When a substitutional aluminum impurity at the zinc site (Al_Zn) (site 2 of 2) in La4Zn3Si5 [P-6m2, hexagonal] (site fraction 1/9) is calculated with PBEsol (remark: doubtful), the substitution energy E_sub is -0.13 eV.
When a substitutional germanium impurity at the indium site (Ge_In) (4-fold site) in MgLa2Zn4In3 [C222, orthorhombic] (site fraction 1/9) is calculated with SevenNet-l3i5 (machine-learned potential), the substitution energy E_sub is -0.01 eV.
When Bi substituting for Te (site 1 of 2) in Li2In2STe3 [C2] (1 in 12) is calculated with optB88-vdW (remark: doubtful: it includes the strain energy of another functional's geometry), the substitution energy E_sub is 1.58 eV.
We ran rMS-RPBEl on a substitutional iron impurity at the cobalt site (Fe_Co) in TiIrCo4 [F-43m, cubic] (site fraction 1/16) (remark: doubtful: it includes the strain energy of another functional's geometry) and found that its substitution energy E_sub is -0.18 eV.
We ran HSE06 on Cu substituting for Au in HfZr2PtAu2Al3 [Amm2] (1 in 8) and found that its substitution energy E_sub is 0.91 eV.
We ran r²SCAN on a substitutional gallium impurity at the aluminum site (Ga_Al) (site 1 of 3) in In3Al3NP5 [P3m1, trigonal] (site fraction 1/9) and found that its substitution energy E_sub is 0.48 eV.
When a substitutional antimony impurity at the tantalum site (Sb_Ta) (site 1 of 2) in TaIr [Pmma, orthorhombic] (site fraction 1/12) is calculated with r²SCAN, the substitution energy E_sub is 1.84 eV.
We ran HSE06 on a substitutional chlorine impurity at the oxygen site (Cl_O) (site 3 of 3) in Ru2O5 [C2/c, monoclinic] (site fraction 1/20) and found that its substitution energy E_sub is 1.79 eV.